Simulation summary

Crystal, Space group, Case, Theory, Electronic DOS in a window of about ±0.2 eV centered on the Fermi energy [states/eV per atom]
Ag3Sc2Mg2, #166, on the lattice of Mg2Sc2Pt3, DFT-LDA, 0.568